DFT results

## gas-phase reaction TeBr2 → TeBr + Br
PBE0-D3(BJ) results
r(Te-Br), leaving ligand, reactant geometry: 2.474 Å
total Mayer-Wiberg bond order to the leaving ligand: 0.95
relaxed force constant of the bond that breaks: 201 N/m
net Bader charge on the leaving group in the reactant: -0.34 e
vertical electronic dissociation energy (unrelaxed fragments): 244 kJ/mol